* gamma-TiAl [P4/mmm], Fe substituting for Al, 12.5% Fe: r2SCAN+rVV10 (remark: doubtful: the cells may be in different spin or electronic states, so their differences needn't come from the stated change) DOS near E<sub>F</sub> (about ±0.4 eV) 0.662 states/eV per atom
* Na<sub>2</sub>YBiTe<sub>4</sub> [No. 10], Pb dopant on a Bi site (PbBi), 1 in 4: DFT-HSE06 calculated width of the largest electronic gap close to E<sub>F</sub> 1.830 eV, calculated E<sub>LUMO</sub> − E<sub>HOMO</sub> 0.000 eV
* MgLa<sub>2</sub>Zn<sub>4</sub>Si<sub>3</sub> [No. 115]: vdW-DF2 DOS near E<sub>F</sub> (about ±0.4 eV) 0.344 states/eV per atom
* Hf2Ta3Sb4 [Cm]: DFT (LDA) DOS near E<sub>F</sub> (about ±0.4 eV) 0.605 states/eV per atom
* In<sub>5</sub>AlP<sub>3</sub>Sb<sub>3</sub> [No. 8], neutral P monovacancy (VP) (site 2 of 3), 36-atom cell, from the pure elements: DFT-r2SCAN (remark: doubtful) E<sub>f</sub> 2.16 eV
* LaNiP [No. 194], Se dopant on a P site (SeP), 1 in 12: rVV10 DOS near E<sub>F</sub> (about ±0.4 eV) 0.598 states/eV per atom
* LaCu6In6 [C2/m], Mn substituting for Cu (site 1 of 2), 1 in 12: DFT-r2SCAN DOS near E<sub>F</sub> (about ±0.4 eV) 0.297 states/eV per atom, degree of spin polarisation around E<sub>F</sub> -12.94 %, net μ<sub>spin</sub> per cell 4.064 μB, maximum local spin moment 4.104 μB
* K2Sn2S5 [C2/c], Cl substituting for S (site 1 of 3), 1 in 20: DFT-r2SCAN cell length a 11.05 angstrom, b lattice parameter 7.774 angstrom, c-axis lattice parameter 11.97 angstrom, average distance from the impurity site to the 2 nearest atoms 2.695 angstrom, change in average atomic volume 1.287 %
* WRh2 [I41/amd]: SG4 DOS near E<sub>F</sub> (about ±0.4 eV) 0.789 states/eV per atom
* Al<sub>2</sub>AsN [No. 8]: DFT-r2SCAN median photon energy of the optical transitions 5.457 eV, alloy formation enthalpy from the P63mc parent compounds AlN and AlAs 238.6 meV atom⁻¹
* Ag<sub>2</sub>HgSe<sub>2</sub> [No. 2], Zn dopant on an Ag site (ZnAg), 1 in 14: DFT-HSE06 (remark: doubtful: it includes the strain energy of another functional's geometry) substitution energy 0.77 eV
* Cd<sub>3</sub>HgS<sub>2</sub>Te<sub>2</sub>(11-20) slab [No. 156], 10.9 Å film: AM05 electron affinity χ 3.99 eV
* NbSe5 [Cmcm]: BEEF-vdW calculated E<sub>gap</sub> 0.00 eV
* Sr<sub>3</sub>SiO<sub>5</sub> [No. 130]: DD-RSH-CAM calculated width of the largest electronic gap close to E<sub>F</sub> 7.335 eV, calculated E<sub>LUMO</sub> − E<sub>HOMO</sub> 7.335 eV
* TaRhAl2 [P4/mmm]: r2SCAN+SOC formation energy -0.72 eV atom⁻¹
* Sn3Ge4 [P-1], neutral Sn vacancy (site 3 of 3), 28-atom cell, Ge-rich: DFT (LDA) (remark: doubtful: it includes the strain energy of another functional's geometry) E<sub>f</sub> 2.21 eV